DFT results

Compound; Symmetry; Functional; Enthalpy of formation [eV atom⁻¹]
La2PdPtSi4; Amm2, No. 38; r²SCAN; -1.00
Na6BaI8; Fm-3m, No. 225; r2SCAN+rVV10; -1.56